Simulation summary

compound & symmetry & case & functional & remark & result \\
\hline
homogeneous gas reaction in which ReCl5 and BH3 swap ligands to yield ReHCl4 and BH2Cl & - & - & ωB97X-D3(BJ) & - & Re-H bond length in the first product (bond formed by the reaction) 1.63 Å; Mayer bond index for the Re-H bond formed in the first product 0.94; q_Hirshfeld(Re) in product 1 0.43 e \\
Si3Ge (P-4m2) with Ga on 1.56% of the Ge sites (1.9×10²⁰ cm⁻³) & - & ordered alloy, periodic array of neutral dopants, at the undoped r2SCAN lattice, no spin-orbit coupling & LAK on r²SCAN geometries & not checked against measurements & theoretical host Eg without dopants 0.929 eV \\
monoclinic Ga2O3 & - & Be_{Ga}-Sn_{Ga} complex, charge +1, spin 1/2, on the Ga site with 4 O at a mean 1.84 Å and the Ga site with 6 O at a mean 2.00 Å, about Cs symmetry, nucleus: Ga with 4 O at 1.83 to 1.88 Å, 4.39 Å from the atom with the most spin & PBEsol on HSE06 geometries & - & ⁶⁹Ga quadrupole coupling constant 17.0 MHz; N↑ − N↓ in the atom's Voronoi cell 0.000 electrons \\
P_Si defect near the polar-face SiO2/4H-SiC interface & - & 2.3 Å into the amorphous SiO2 from interface 2, the C face, (000-1), of 4H-SiC against SiO2, at a site bonded to 1 C + 3 O, Fermi level at the VBM of 4H-SiC, against black P and Si & HISS & one site in one model; not checked against measurements & defect formation energy E_f for q = 0 4.52 eV; defect formation energy E_f for q = -1 7.19 eV \\
h-BN & P63/mmc & N on B's site next to O on N's site, at the measured lattice, charge +1, Cs symmetry, atom: the defect's O, with 2 B as neighbours & r2SCAN & - & largest wavenumber from the one-atom partial Hessian (rest of the lattice frozen) 920 1/cm; single-atom vibrational frequency along the axis of intermediate stiffness with all other atoms frozen 671 1/cm; lowest principal Einstein frequency of the atom with the rest of the lattice held fixed 399 1/cm \\
polar o-phase (Pca21) ZrO2 (101) film with 8 layers of metal ions and vacuum on both sides & - & polar direction [001], 1×2 periodicity, adsorbed F⁻ (positive face) and F substituting for lattice O (negative face), each at 3 per 74 Å² cell & r²SCAN on r²SCAN+rVV10 geometries & not checked against measurements; includes the effect of the field from its faces' net charge; the bare film is only metastable & reaction energy ΔEr of the bare film with HF, releasing H2O, per pair of charges placed on the faces (negative if exothermic) -3.485 eV \\
perovskite-type CaTiO3 in which lead replaces 6 of the calcium atoms in 8 formula units & - & Pmm2 (No. 25), one unstressed SQS cell, pseudocubic setting with a ≤ b ≤ c & LDA & the same calculation in r2SCAN+rVV10 missed its lab check; functionals give different forms of the perovskite cell; the cell is polar, so this may be a frozen ferroelectric's response; one mode may be slightly unstable & soft-mode wavenumber along a 71 1/cm; soft-mode frequency along the b axis 88 1/cm; soft-mode frequency (E ∥ c) 123 1/cm; relative weight of the soft mode in the phonon part of the permittivity (E ∥ a) 0.23; ratio of the soft-mode dielectric strength to the ionic permittivity along b 0.31; Δε_soft/ε_ion along c 0.15 \\
Ti2AlN & P63/mmc & Mg migration by the vacancy mechanism, on Al's site, paired with a vacancy of Al & optB86b-vdW on r²SCAN geometries & the same calculation in r2SCAN missed its lab check; diffusion in real samples may be far faster & Q with thermal equilibrium vacancies (relative to bulk Al) 3.92 eV \\
amorphous In-Ga-Zn oxide (In:Ga:Zn = 3:1:2) & - & O atom (bonded to 1 In, 1 Ga and 1 Zn; 3.81 Å from the defect) at an O vacancy (charge +2; the missing O was bonded to 3 In; nearest metals In at 2.5 Å, In at 2.6 Å, In at 3.0 Å, Zn at 3.2 Å and Zn at 3.4 Å) & HSE06 on r²SCAN geometries & such values missed their lab check; a learned potential made the glass & C_Q(¹⁷O) 4.96 MHz \\
α-cristobalite SiO2(101) with 4.9 single silanols per nm² & - & reaction O-SiH2(NHtBu)* + MeOH → O-SiH2(OMe)* + tBuNH2 (co-reactant's ligand exchange; following O-H* + SiH2(NHtBu)2 → O-SiH2(NHtBu)* + tBuNH2; the grafted Si is bonded to one O of the surface), 1.63 nm² cell & r²SCAN+rVV10 & the saddle covers only part of the step & saddle-point distance R(Si···O) of the bond formed in the reaction 2.16 Å; saddle-point distance R(H···O) of the bond formed in the reaction 1.30 Å; saddle-point distance R(H···N) of the bond formed in the reaction 1.05 Å; transition-state O-H bond length, shorter of the two bonds broken 1.11 Å; interatomic O-H distance at the TS for the longer of two bonds that break 1.73 Å; TS bond length of the scissile Si-N bond 1.86 Å \\
amorphous Ga-Zn oxide (Ga:Zn = 1:1) & - & Zn atom (bonded to 4 O; to 5 O without the defect; 2.06 Å from the defect) at an O vacancy (charge +2; the missing O was bonded to 2 Ga and 1 Zn; nearest metals Zn at 2.1 Å, Ga at 2.1 Å, Ga at 2.5 Å, Ga at 3.1 Å and Ga at 3.7 Å) & HSE06 on r²SCAN geometries & such values missed their lab check; a learned potential made the glass; includes a lasting rearrangement of the glass & zinc-67 quadrupolar coupling C_Q 19.5 MHz \\
uncharged 180° domain wall in an SnS-type monolayer of Ge2STe (Ge and S above, Ge and Te below) & - & initial guess with the wall lying between two rows, two walls every 6 cells & LDA & not checked against measurements; the wall may be at a saddle, and functionals differ widely & domain wall energy (negative if stripe domains are favored) 48.75 meV/Å; ratio of the peak polar displacement between domain walls to that of the monodomain layer 0.88 \\
the aqueous cleavage of the Si-O bond of Si(OSiH3)2F-OSiH3 (a cluster model of SiO2) by water (helped by acetic acid) & - & 3 further explicit waters, etchant at 1 mol/L, associative path & r²SCAN-D4/SMD//B3LYP-D4 & this method missed its lab check; the change with temperature is unreliable & base-10 logarithm of the per-bond Eyring rate in s⁻¹ at 80 °C and an etchant concentration of 1 mol L⁻¹ 3.1 \\
the reaction Mo((CH3)3CNH)((CH3)3CN)N* → Mo((CH3)3CN)2N* + H* on Mo/N-terminated β-Mo2N(001) & - & - & r²SCAN+rVV10//rev-vdW-DF2 & this method puts whole depositions too far uphill; the program warned about an electronic state & ΔE of reaction with adsorbates at infinite separation 0.04 eV \\
polar orthorhombic (Pca21) ZrO2 with Nd on 6.25% of the cation sites and compensating vacancies on 1.56% of the O sites & - & clamped to the polar phase's (111) plane at +2% biaxial strain, in its own lowest orientation, one quasi-random Zr30Nd2O63 cell & r²SCAN+rVV10 & not checked against measurements; 4f levels left out & theoretical band gap (counting any defect levels) 3.8 eV \\
3C-SiC & F-43m & Be on Si's site, 3C polytype, charge 0, spin 1, about C2v symmetry, nucleus: C with 4 Si at 1.89 to 1.90 Å, 3.0 Å from the atom with the most spin, mean of 4 alike & r²SCAN on HSE06 geometries & in a test radical the isotropic part was over 25% off the all-electron value & A_iso(¹³C) 6.11 MHz; ¹³C anisotropic hyperfine parameter b (A∥ = a + 2b) 2.73 MHz \\